[WC] tetragonal AgTlS (space group P4/nmm, no. 129): median optical excitation energy = 2.746 eV
[PET-OMat-S (machine-learned potential)] monoclinic NiCoSi2 (space group P21, no. 4): ΔEf = -0.52 eV atom⁻¹
[r²SCAN] LiMgYAg (space group Pmm2), 4 + 4 superlattice: ΔEf = -0.11 eV atom⁻¹
[SevenNet-l3i5 (machine-learned potential)] cubic Co8N (space group Fm-3m, no. 225): aggregate compressional wave velocity VP = 5.487 km s⁻¹, isotropic aggregate VS = 2.709 km s⁻¹, θD from elastic constants = 414.4 K